Calculated properties

compound, system, method, remark, result
otherwise H-terminated Si(110), "band of the Si-H stretch of SiH bonded to three Si (mixed with the As-H stretch of AsH2 bonded to Si; 3 modes per cell) at the reacting site after the step AsH3(g) → AsH2* + H* (at two bonded surface atoms (bare Si and bare Si)), computational cell 1.3 nm² in area", rev-vdW-DF2, not checked against measurements; the product may have lower forms, "infrared intensity (per cell, field normal to the surface) 22 km/mol"
"Ru(0001), with a quarter layer of O in hcp hollows (2×2)", "band of the rock of CH3 bonded to N (mixed with the antisymmetric N-C stretch of CH3 bonded to N; the 2nd highest in wavenumber of 3 such; 2 modes per cell) at the reacting site after the step SiMe3(NMe2) → SiMe3* + NMe2*, 1.0 nm² cell", DFT-PBEsol, not checked against measurements; the product may have lower forms, "infrared intensity (per cell, field normal to the surface) 0.9 km/mol"
"diamond(111), with one H on each top C atom", "band of the rock of CH3 bonded to N (the 2nd highest in wavenumber of 4 such; 3 modes per cell) at the reacting site after the step C-H* + Hf(NMe2)4 → C-Hf(NMe2)3* + HNMe2, 0.9 nm² cell", rev-vdW-DF2, not checked against measurements; the product may have lower forms, "infrared intensity (per cell, field normal to the surface) 7.9 km/mol"
H/Si₀.₅Ge₀.₅(100)-(2×1) with two H per dimer (one on each atom), "band of the C-C stretch of CH3 bonded to C (mixed with the rock of CH3 bonded to C; the higher in wavenumber of 2 such; 3 modes per cell) at the reacting site after the step Si-H* + Hf(NEtMe)4 → Si-Hf(NEtMe)3* + HNEtMe, computational cell 1.2 nm² in area", DFT-PBEsol, "not checked against measurements; one random arrangement of the alloy; the product may have lower forms; rough, from few k-points", "infrared intensity (per cell, summed over both in-plane directions) 10 km/mol"